Simulation summary

crystal; symmetry; functional; remark; heat of formation [eV per atom]; measured
AgF3In2; P-3m1, no. 164; PBEsol; -; -1.29; -
α′-Ag3In; -; optB88-vdW; doubtful: it includes the strain energy of another functional's geometry; -0.02; -
Br4CuGa; P2/m, no. 10; PBE+D3(BJ); -; -0.73; -
Sc2AlAs3; P-6m2; PBEsol; -; -0.89; -
Co8MoTaTi2; P3m1, no. 156; PBE; -; -0.20; -
thallous iodide; F-43m, no. 216; PET-MAD-S 1.6 (machine-learned potential); doubtful: it includes the strain energy of another functional's geometry; -0.73; TlI (Cmcm): formation enthalpy = -124.3 kJ/mol (298 K)
Ca3MgO4; P4/mmm, no. 123; r²SCAN+rVV10; -; -3.13; -
AlO4ScZn; R3m, no. 160; PBE; doubtful: it includes the strain energy of another functional's geometry; -2.73; -
HfO6SnSr2; Fm-3m, no. 225; r²SCAN+D3(BJ)-ATM; -; -3.10; -
Cd5HgS3Se3; Cm, no. 8; PBEsol; -; -0.51; -
Mn2STe; Pm; PBEsol; -; -0.26; -
ordered In0.5Ga0.5Te; P-6m2, no. 187; PBE+D3(BJ); -; -0.27; -
PbSnF2Cl2; P4mm; r2SCAN; -; -1.90; -
Ni2PtSi4Ti; Pm, no. 6; LDA; doubtful: it includes the strain energy of another functional's geometry; -0.49; -
B8FeV; P2/m, no. 10; MACE-MPA-0 (machine-learned potential); -; -0.28; -
CEu6Mg5; R-3c, no. 167; PBE+U; -; 0.07; -
Sn2SbNbO6; Pmm2; r2SCAN; -; -1.56; -
Si6TiWZr; P2, no. 3; PBEsol; -; -0.57; -
Ge5C7; Pmm2; rVV10; doubtful: it includes the strain energy of another functional's geometry; 0.91; -
ordered Cd0.5Hg0.5S; P-4m2, no. 115; PBE+D4; -; -0.48; -
BiSbSeTe2; Imm2; PBE+D3; doubtful: it includes the strain energy of another functional's geometry; -0.05; -
BeZnS2; R-3m; PBE; -; -0.46; -
MgNi2P; Pnma; PBEsol; -; -0.61; -
Co3Li2O8V; R-3m, no. 166; PBE; -; -1.64; -